First-principles data

We ran DFT-HSE06 on a sheet of Mg2PBr (remark: doubtful) and found that its electron affinity is 3.32 eV.
When an ultrathin sheet of HfS2 is calculated with HSE06@PBE, the electron affinity is 4.75 eV.
We ran DFT-r2SCAN on an ultrathin sheet of CdI2 and found that its electron affinity is 3.77 eV.
We ran DFT (LDA) on a sheet of SnS (on the lattice of SnSe) and found that its electron affinity is 3.76 eV.
We ran DFT-PBE on a sheet of In2SeS (remark: doubtful) and found that its electron affinity is 4.90 eV.
We ran LAK on an ultrathin sheet of PbSnO2 (isotropic in-plane strain of +4%) (remark: doubtful: the cell isn't fully relaxed) and found that its electron affinity is 3.39 eV.
When an ultrathin sheet of GeSb2Se2Te2 is calculated with HSE06@PBE (remark: doubtful: the step to a band edge, which was taken from another method's bands, may not hold here), the electron affinity is 4.90 eV.
We ran DFT-PBEsol on a sheet of CdTiCl6 (+2.4% biaxial strain in its plane) and found that its electron affinity is 5.80 eV.
When an ultrathin sheet of As2Se3 (lattice fixed to that of As2S3) is calculated with HSE06@PBE, the electron affinity is 3.51 eV.
When an ultrathin sheet of ordered GeS0.5Se0.5 (isotropic in-plane strain of +4%) is calculated with HSEsol, the electron affinity is 3.50 eV.
We ran DFT-HSE06 on an ultrathin sheet of GeSb2Te4 and found that its electron affinity is 4.13 eV.
We ran DFT-PBE on an ultrathin sheet of ordered WSe1.5Te0.5 (remark: doubtful) and found that its electron affinity is 3.35 eV.
We ran DFT-HSE06 on a sheet of ZrSe2 (on the lattice of PtSe2) and found that its electron affinity is 4.98 eV.
When an ultrathin sheet of ordered WS1.5Se0.5 is calculated with DFT-PBEsol, the electron affinity is 3.68 eV.
When an ultrathin sheet of PtSSe is calculated with DFT-PBEsol, the electron affinity is 4.37 eV.
When a sheet of HfSSe is calculated with DFT-PBEsol, the electron affinity is 5.10 eV.